trigonal ordered GaSe0.5S0.5 (P3m1), 2D form, 2-layer stack by PBE+D3(BJ) → calculated band gap 1.78 eV
rhombohedral AuInSeTe (11-20) (R3m), slab thickness = 9.1 Å by GGA-PBE → mean distance to the nearest neighbour 2.621 Å, distance between the film's outermost nuclei 8.196 Å, shortest distance between two atoms 2.591 Å
trigonal InY2AlN4 (11-20) (P3m1), slab thickness = 5.4 Å by GGA-PBEsol → ionization energy 3.87 eV
ScPdSb, (110) slab, thickness t ≈ 9 Å (ordered-cell indices) by HSE06 → calculated band gap 0.38 eV
CrNbO4 (I-4m2), (100) surface, 5.8 Å film by MACE-MPA-0 (machine-learned potential) → surface energy 1.02 J/m2
tetragonal TiNbRu2 (110) (P4/mmm), slab thickness = 6.5 Å by RPBE → calculated band gap 0.00 eV
Ni2GeSi (P21/m), (001) surface, 5.8 Å film by GGA-PBE → work function 4.34 eV
monoclinic Bi5SbTe9 (Cm), 2D form, 2-layer stack by PBE+D3(BJ) → ionization energy 4.91 eV
monoclinic ordered BeBr1.5Cl0.5 (Cm) by r2SCAN+D3(BJ) → calculated band gap 6.14 eV
willemite-II Si3N4 (I-43d), Al_Si, sublattice concentration 1/12 by GGA-PBEsol → lattice constant a 6.489 Å, mean distance from the doped site to its 4 nearest neighbours 1.859 Å, change in volume per atom 1.508 %
orthorhombic Ni2InSb (100) (Pmn2_1), slab thickness = 3.8 Å by GGA-PBE → density of states within about 0.2 eV of the Fermi level 0.880 states/eV per atom
tetragonal ordered Sn0.5Ge0.5O (P4/nmm), neutral Cu_i, relative to the pure elements, supercell of 32 atoms by PET-MAD-S 1.6 (machine-learned potential) (remark: doubtful: it includes the strain energy of another functional's geometry) → formation energy 1.87 eV
trigonal TaMoS2Se2 (P3m1), Nb_Ta, sublattice concentration 1/4 by PBE+D3(BJ) (remark: doubtful) → density of states within about 0.4 eV of the Fermi level 0.360 states/eV per atom
SrMn2P2 (P-3m1), (11-20) surface, 3.8 Å film by GGA-PBEsol → work function 3.40 eV
CoNiSi4 (Pmmn) by r²SCAN → volume 12.6 Å³/atom
Ge3Si3N8 (P-6), neutral Si vacancy, 28-atom cell by GGA-PBEsol (remark: doubtful: the moment doesn't fit the electron count, so bands are partly filled on this k-mesh) → net spin moment of the cell 3.335 μB, largest spin moment on one atom 0.604 μB